Simulation summary

shorted capacitor of monoclinic (P21/c) HfO2 (001) between Ti-ended TiN(111) electrodes, 8 cation planes thick, clamped to the polar phase's lattice, twofold axis a along the polar phase's long axis, rock-salt TiN strained to fit the film, abrupt single-domain model, at the wider of its two interfaces | r²SCAN+rVV10 (remark: not checked against measurements; the film reconstructed here) | areal density of O(film)–Ti(electrode) contacts: 22.9 per nm² | shortest contact distance between film O and electrode Ti atoms: 2.01 Å | mean contact distance between the film's oxygen and the electrode's titanium atoms: 2.16 Å | areal density of Hf(film)–Ti(electrode) contacts: 25.5 per nm² | shortest contact distance between film Hf and electrode Ti atoms: 2.86 Å | mean contact distance between the film's hafnium and the electrode's titanium atoms: 3.31 Å
shorted metal-ferroelectric-metal structure of Pca2_1 Hf0.5Zr0.5O2(001) with Ti-terminated TiN(111) as top and bottom electrodes, 8 cation planes thick, ordered alloy, rock-salt TiN strained to fit the film, abrupt single-domain model, polarization counted from cubic fluorite, with 1/2 F added for each outermost cation at its top interface, polarized away from the top interface, at the interface that the polarization points away from | r²SCAN+rVV10 (remark: not checked against measurements) | areal density of O(film)–Ti(electrode) contacts: 22.7 per nm² | shortest contact distance between film O and electrode Ti atoms: 2.04 Å | mean contact distance between the film's oxygen and the electrode's titanium atoms: 2.18 Å | areal density of F(film)–Ti(electrode) contacts: 6.3 per nm² | shortest contact distance between film F and electrode Ti atoms: 2.04 Å | mean contact distance between the film's fluorine and the electrode's titanium atoms: 2.17 Å